Calculated properties

Task: estimate the r²SCAN on r²SCAN+rVV10 geometries result for a surface Hf atom (bonded to 5 O and N, and to Cl of the adsorbate; 1.2 Å below the adsorbate-free surface's top heavy atom) beside intact adsorbed BCl3 on aminated monoclinic HfO2(001), with 3.8 bridging NH2 and 3.8 bridging OH per nm² (coverage 0.95 per nm²) (remark: the surface is metastable, as it has a lower form).
Answer: Bader effective charge of hafnium in the ground state 2.61 e and QTAIM charge of Hf in the presence of the core hole, including the hole's charge 2.72 e